W_Mo–H_ad complex in free-standing monolayer 2H-MoTe2 by HSE06 (remark: the same atoms are lower as another defect; a lower bound, as the guest's own compounds aren't counted; not checked against measurements) -> ΔEf(q = 0) at the Mo-rich limit, with μ_W set by W(bcc) and μ_H by H2(g) 2.21 eV, ΔEf(q = 0) at the Te-rich limit, with μ_W set by W(bcc) and μ_H by H2(g) 1.21 eV
Ga on In's site beside a vacancy of Se in free-standing monolayer InSe by HSE06 (remark: a lower bound, as the guest's own compounds aren't counted; not checked against measurements) -> defect formation energy in the neutral charge state, In-rich limit, elemental solid Ga reference 1.37 eV, defect formation energy in the neutral charge state, Se-rich limit, elemental solid Ga reference 1.37 eV
substitutional Al on the P site in freestanding single-layer black phosphorus by HSE06 (remark: not checked against measurements) -> formation energy when neutral (from fcc Al and black P) 0.29 eV, charge-neutral formation energy with monolayer-referenced μ_P and element-referenced μ for the rest 0.30 eV
Se_S–V_S complex with both defects in the same S plane of free-standing monolayer 2H-MoS2 by rev-vdW-DF2 (remark: not checked against measurements) -> neutral formation energy referenced to solid Se and α-S 3.23 eV
substitutional Sb on the Se site in freestanding GaSe monolayer by HSE06 (remark: a lower bound, as the guest's own compounds aren't counted; not checked against measurements) -> defect formation energy in the neutral charge state, Ga-rich limit, elemental solid Sb reference 0.96 eV, defect formation energy in the neutral charge state, Se-rich limit, elemental solid Sb reference 2.38 eV
Si replacing one Sn atom in isolated 1L puckered SnS by r²SCAN+rVV10 (remark: the same atoms are lower as another defect; not checked against measurements) -> formation energy when neutral (from diamond-structure Si and α-Sn) 0.88 eV
Cr_W point defect in 1L Janus WSSe (2H), free-standing by rev-vdW-DF2 (remark: its spin or shape changed in this method; not checked against measurements) -> neutral-defect formation energy versus bcc Cr and bcc W 0.46 eV
Cl on S's site beside Cl on S's site across the layer in free-standing monolayer 2H-WS2 by r²SCAN+rVV10 (remark: a lower bound, as the guest's own compounds aren't counted; not checked against measurements) -> neutral-state formation energy, W-rich, relative to Cl2 gas for Cl 0.09 eV, neutral-state formation energy, S-rich, relative to Cl2 gas for Cl 2.64 eV